{"compound": "cubic Sc2O3", "space_group": "Ia-3", "system": "tungsten incorporated on the scandium sublattice, site 8a, first coordination shell 6 × O, average site–O distance 2.12 Å", "method": "HSE", "shortest W–O bond length, q = +3 [Å]": 1.92, "W dopant offset from the lattice site at q = +3 [Å]": 0.00, "shortest W–O bond length, q = +2 [Å]": 1.98, "W dopant offset from the lattice site at q = +2 [Å]": 0.00, "shortest W–O bond length, q = +1 [Å]": 2.03, "W dopant offset from the lattice site at q = +1 [Å]": 0.00}
{"compound": "free-standing (011) slab of polar orthorhombic (Pca21) Hf0.5Zr0.5O2 with 8 cation layers", "system": "Ps along c, interleaved Hf and Zr atomic layers, double-sided HF adsorption, 3 per side per 37 Å² cell", "method": "r2SCAN+rVV10", "remark": "not checked against measurements", "relative energy of the parent bulk polymorph, referenced to bulk monoclinic P21/c [meV per cation]": 38.7}
{"compound": "Si44O66 model of amorphous SiOₓ with x = 1.5", "system": "reaction Si-Si + NH3 → Si-NH2 + H-Si of one molecule with one Si-Si bond, at one 2.33 Å bond picked as typical, with the attacked Si bonded to 3 O and 1 Si, and the leaving Si to 1 O and 3 Si at angles of 104°, 108° and 114° to the bond, at the transition state", "method": "r2SCAN+rVV10", "remark": "the glass is a bond-switching model; other bonds change too; the highest of 2 saddles", "imag. freq. (rest of host fixed) [1/cm]": 794, "Si–Si distance between the attacked center and the leaving atom [Å]": 2.34, "interatomic distance from the attacked Si center to the N of the reacting molecule [Å]": 1.91, "distance between the attacking molecule's nitrogen and the transferring hydrogen [Å]": 1.71, "Si···H distance (leaving atom to transferred atom) [Å]": 1.64}
{"compound": "SiH3Cl adsorbed on Si-terminated ZrSi2(021) (axes c < a < b)", "method": "optB88-vdW//rev-vdW-DF2", "remark": "the same calculation in rev-vdW-DF2 missed its lab check", "ΔE_ads (negative for stable adsorption) [eV]": -0.52, "ΔE_form with SiH4, HCl and H2 gases as the energy reference [eV]": -1.30}
{"compound": "nitrogen substituting for oxygen in amorphous indium gallium oxide with In:Ga = 1:5", "system": "former O site (4 × Ga, originally 1.89, 1.93, 2.06, 2.28 Å), EF at CB edge, vs. 1/2 N2 and 1/2 O2", "method": "HISS", "remark": "a learned potential made the glass; not checked against measurements, and a related check on crystals missed; one site in one model", "defect formation energy E^f[X^q] for q = -1 [eV]": 3.54}
{"compound": "gaseous SiBr", "system": "name: bromosilylidyne radical", "method": "binary-encounter-Bethe (BEB) theory on Hartree-Fock orbitals with an ωB97M-V threshold", "remark": "not checked against measurements", "electron-impact total ionization cross section (TICS) at 8 eV [Å²]": 0.179, "electron-impact total ionization cross section (TICS) at 10 eV [Å²]": 0.638, "electron-impact total ionization cross section (TICS) at 12 eV [Å²]": 1.18, "electron-impact total ionization cross section (TICS) at 15 eV [Å²]": 2.70, "electron-impact total ionization cross section (TICS) at 20 eV [Å²]": 4.77, "electron-impact total ionization cross section (TICS) at 30 eV [Å²]": 7.01}
{"compound": "GaInZnO4", "space_group": "R3m", "system": "phosphorus incorporated on the gallium sublattice, orientationally averaged, ordered configuration, +2 charge state, without scattering by free carriers", "method": "HSE06 (partly with r2SCAN force constants) + T-matrix and Boltzmann transport", "remark": "the same calculation in r2SCAN missed its lab check on dopants that give free carriers; the defect's scattering is probably a little low; the real, disordered material conducts heat much less well", "defect concentration for a 10% reduction in lattice thermal conductivity at 300 K [per cm³]": 5.3e+19}
{"compound": "Al(CH3)F(a) → AlF(a) + CH3(a) on the molybdenum (110) surface", "method": "harmonic transition-state theory on RPBE//rev-vdW-DF2", "remark": "no saddle, as the path falls straight to the products", "log10(kf/s⁻¹) at 200 °C": 9.5, "log10(kf/s⁻¹) at 300 °C": 9.8, "log10(kf/s⁻¹) at 400 °C": 10.1, "lg(k_rev/s⁻¹) at 300 °C, site-normalised, unit coverages": 6.9}
{"compound": "aqueous conversion of [InCl5(H2O)]²⁻ (octahedral, singlet) to [InCl5]²⁻ (trigonal bipyramidal, singlet)", "system": "balancing H2O in the liquid state", "method": "PBE0-D3(BJ)/SMD//B3LYP-D4 with no outer waters", "remark": "not checked against measurements", "change in standard Gibbs free energy at 25 °C [kJ/mol]": -12.5}
{"compound": "clean (110) surface of NiAl", "system": "HfCl4 adsorbed on a full inhibitor layer of aniline (bound by aniline → C6H6N* + ½ H2; 4.3 per nm²), less one molecule per cell,, at a gas pressure of 10 Pa, in a 0.92 nm² simulation cell", "method": "transition-state theory on optB88-vdW//r2SCAN+rVV10", "remark": "not checked against measurements; with estimated vibrations", "log10 of the fractional coverage of physisorbed or chemisorbed intact molecules in equilibrium with the gas at 250 °C, not counting reactions": -5.8}
{"compound": "wurtzite AlN alloyed with Y at 8.33% of the cation sites", "system": "(0001) film, equibiaxial strain -2%, one SQS realization, cell contents Al44Y4N48", "method": "HSE06 on r2SCAN+rVV10 geometries", "remark": "this method missed its lab check", "theoretical band-gap energy (counting any defect levels) [eV]": 5.10}
{"compound": "bond-switching model of amorphous SiO2 at normal density", "system": "reaction Si-O + H2O → Si-OH + H-O of one molecule with one Si-O bond, site selected for a low-lying product state, Si–O distance 1.64 Å, first shell of 4 O for the attacked Si and 2 Si for the leaving O, Si–O–Si = 143°", "method": "PBE0-D3(BJ) on r2SCAN+rVV10 geometries", "remark": "the same calculation in r2SCAN+rVV10 missed its lab check on reaction energies; the glass is a bond-switching model", "energy of reaction from the separated gas molecule and glass, negative when energetically favored [eV]": -0.88}